Within HISS, an O vacancy near the interface of amorphous Al2O3 on amorphous InGaZnO4 (1.5 Å into the amorphous InGaZnO4 from interface 1) (remark: one site in one model; the glass itself may hold the carrier; a nearby site is lower; a lower state of another sort isn't counted; the carrier is trapped on other atoms nearby; a lower structure may be missing; the same calculation in HSE06 missed its lab check) is found to have an ε(+2/0) − E_VBM, a-InGaZnO4 of 3.32 eV.
Within TASK, N-decorated O vacancy near the interface of amorphous SiO2 on amorphous InGaZnO4 (d_int = 1.2 Å (in a-InGaZnO4, from interface #2)) (remark: one site in one model; a metastable level in HSE06; the glass itself may hold the carrier; includes a wider rearrangement of the stack; the same calculation in HSE06 missed its lab check) is found to have an ε(+2/+1) − E_VBM, a-InGaZnO4 of 0.60 eV.
near-interfacial H_i defect in an a-HfO2/a-InGaZnO4 stack (on the a-InGaZnO4 side, 1.0 Å from interface 1, bonds: 1 O at charge +1, 1 In and 1 Zn at charge -1) was studied in TASK (remark: one site in one model; one charge is only metastable; the glass itself may hold the carrier; the same calculation in HSE06 missed its lab check), where its ε(+1/-1) − E_VBM, a-InGaZnO4 equals 2.67 eV.